DFT results

* monoclinic TiCo2Se3 (P21/m, #11): r2SCAN+rVV10 magnetic moment per atom 0.63 μB per atom
* Ni2PtF8, (001)-cut slab, ~8 Å thick, indexed on the ordered crystal's axes, outermost F replaced by Br: DFT-PBEsol magnetic moment per atom 0.36 μB per atom
* CrCuMn2O4F4 (Immm): rVV10 (remark: doubtful: the cell isn't fully relaxed) magnetic moment per atom 0.75 μB per atom
* monoclinic MgIn2Ru3Co6C3 (C2/m, #12): DFT-HSE06 magnetic moment per atom 0.44 μB per atom
* triclinic V4O2HF7 (P1, #1): DFT-HSE06 magnetic moment per atom 0.57 μB per atom
* Ti4AgZn, (110)-cut slab, around 8 angstroms thick, outermost silver swapped out for lithium: DFT-r2SCAN magnetic moment per atom 0.46 μB per atom
* triclinic FePdNi3 (P-1, #2), (001) surface, 10.7 Å thick film: DFT-PBEsol magnetic moment per atom 1.05 μB per atom
* hexagonal Co3PdNi2 (P-6m2, #187), (11-20) surface, 6.3 Å thick film: DFT-HSE06 magnetic moment per atom 1.37 μB per atom
* monoclinic Sr2CoReO6 (P21/c, #14), (010) surface, 5.5 Å thick film: DFT-HSE06 (remark: not the ground state) magnetic moment per atom 0.20 μB per atom
* MnCo2Ni5 (Fmm2): MGGAC magnetic moment per atom 1.38 μB per atom
* rhombohedral RbNdO2 (R-3m, #166), (11-20) surface, 3.6 Å thick film: MS-B86bl magnetic moment per atom 0.75 μB per atom
* monoclinic CoIrAl6 (Cm, #8): DFT-r2SCAN magnetic moment per atom 0.18 μB per atom
* rhombohedral FrCrSe2 (R3m, #160): DFT-r2SCAN magnetic moment per atom 0.75 μB per atom
* tetragonal Ti3Au4Al (I4/mmm, #139), (100) surface, 4.4 Å thick film: HISS magnetic moment per atom 0.70 μB per atom
* orthorhombic Fe5Ir (Cmmm, #65): DFT-PBEsol magnetic moment per atom 2.14 μB per atom
* BaYb2NiO5, (100) film, about 7 Å thick, with Co for the outermost Ni: DFT-HSE06 (remark: doubtful: the run may have ended in a false, metastable or unconverged electronic or spin state; 4f moments left out) magnetic moment per atom 0.06 μB per atom
* tetragonal U2Pt2In (P42/mnm, #136), (100) surface, 3.7 Å thick film: DFT-r2SCAN magnetic moment per atom 0.76 μB per atom
* tetragonal Fr2MoOCl5 (I4mm, #107): r2SCAN+D3(BJ)-ATM magnetic moment per atom 0.11 μB per atom
* hcp Ni (P63/mmc), (10-11) surface, 7.5 Å film: DFT-PBEsol magnetic moment per atom 0.64 μB per atom
* monoclinic TiCrP8 (C2, #5): MS0 magnetic moment per atom 0.17 μB per atom
* monoclinic Ag2Cr2SiS6 (C2/m, #12), (010) surface, 10.2 Å thick film: r2SCAN+rVV10 (remark: not the ground state) magnetic moment per atom 0.55 μB per atom
* RbMgCrF6 (P312), (11-20) surface, 5.2 Å film: r2SCAN+rVV10 magnetic moment per atom 0.33 μB per atom
* NdCo2B2 (I4/mmm), (100) surface, 3.5 Å film: rMS-RPBEl magnetic moment per atom 1.28 μB per atom
* cubic TaMn2Si (Fm-3m, #225): optB86b-vdW magnetic moment per atom 0.24 μB per atom
* monoclinic TiMnS4 (P2/m, #10), 2D form, 1-layer: DFT-HSE06 magnetic moment per atom 0.50 μB per atom
* tetragonal VCo3Ga2 (P4/mmm, #123), (110) surface, 5.7 Å thick film: DFT-r2SCAN (remark: doubtful) magnetic moment per atom 0.24 μB per atom
* NbCo3 (R-3m), (0001) surface, 20.5 Å film: DFT-r2SCAN magnetic moment per atom 0.51 μB per atom
* rhombohedral Fe4Ni (R-3m, #166), (10-11) surface, 8.4 Å thick film: DFT-r2SCAN magnetic moment per atom 2.46 μB per atom
* Fe6PtPdNi2 (P4mm), (110) surface, 7.5 Å film: DFT-HSE06 magnetic moment per atom 2.12 μB per atom
* tetragonal Mg4Sc5Ni (P4/mmm, #123), (110) surface, 9.0 Å thick film: r2SCAN+rVV10 magnetic moment per atom 0.23 μB per atom
* trigonal Li9Mg2CoO3 (P-3m1, #164): DFT-PBEsol magnetic moment per atom 0.06 μB per atom
* double perovskite strontium copper tungstate, (100) surface, 5.4 Å thick film: DFT (LDA) magnetic moment per atom 0.10 μB per atom